First-principles data

BLYP gives WRh7 (Fm-3m, No. 225) a mean density of states in a window of roughly ±0.2 eV centred on EF of 1.127 states/eV per atom.
HSE predicts that Zn3SnTe4 (I-42m, No. 121) has a theoretical direct band gap of 1.723 eV.